Simulation summary

monoclinic Ba₂CoSi₂O₇
functional: r2SCAN+U
hole mass (at 27° from c): 19 m_e
hole mass (at 27° from the normal to the bc plane): 37 m_e